Simulation summary

Compound; Space group; System; Method; Result
cotunnite-type BaBr2; -; after r2SCAN+rVV10 structural relaxation; DD-RSH-CAM with spin-orbit coupling; computed least direct gap 6.48 eV
KH3Se2O6; Pbcn; -; BLYP; "lattice constant a 16.849 Å; lattice constant b 6.712 Å; lattice constant c 6.738 Å"
MnPb2O4; P-421c; -; r²SCAN+D3; energy of formation -1.64 eV/atom
cotunnite-type BaH2; -; -; HSE06+D3; computed least direct gap 4.38 eV